Calculated properties

| formula | space group | functional | formation energy [eV per atom] |
|---|---|---|---|
| NbVNi6 | P-6m2 | RPA@r²SCAN | -0.20 |